According to r²SCAN+rVV10, SiMe4 adsorbed on Ru(0001), with a full layer of H in fcc hollows (associative (non-dissociative) adsorption at 0.99 nm⁻²) has a shortest nonbonded distance from adsorbate H to surface Ru of 3.06 Å.